{"compound": "GeSiO4", "space_group": "Pnc2", "method": "SCAN", "remark": "doubtful: it includes the strain energy of another functional's geometry", "formation energy from the elements [eV/atom]": -2.35}
{"compound": "ordered CoGe₀.₅Si₀.₅", "space_group": "P2₁", "system": "-1.2% uniaxial strain parallel to [001]", "method": "PBEsol", "volume per atom [Å3/atom]": 11.2}
{"compound": "CaSn", "space_group": "Cmcm", "system": "+2% uniaxial strain along [001], other dimensions held", "method": "PBE", "mean NN distance [Å]": 3.127, "smallest first-neighbour distance of calcium [Å]": 3.275, "distance from Ca to its farthest first-shell neighbor [Å]": 3.818}
{"compound": "AgIn", "space_group": "C2/m", "system": "+3% biaxial strain in the (001) plane", "method": "LDA", "lowest Γ-point phonon frequency excluding acoustic modes (imaginary reported as negative) [cm^-1]": 74.13}
{"compound": "ordered Mg₀.₄Zn₀.₆O", "space_group": "R3m", "system": "at p = 4.5 GPa", "method": "LDA", "volume per atom [Å3/atom]": 11.2}
{"compound": "Sc₅InN₆", "space_group": "C2/m", "method": "PBE", "average distance from the In site to its 6 nearest neighbors [Å]": 2.333}
{"compound": "EuZn₂CSe", "space_group": "P3m1", "system": "-1% biaxial strain parallel to (0001)", "method": "MACE-MPA-0 (machine-learned potential)", "volume per atom [Å3/atom]": 17.7}
{"compound": "AlB₄N₃As₂", "space_group": "Cm", "method": "rev-vdW-DF2", "remark": "doubtful", "electron band mass [mₑ]": 0.60}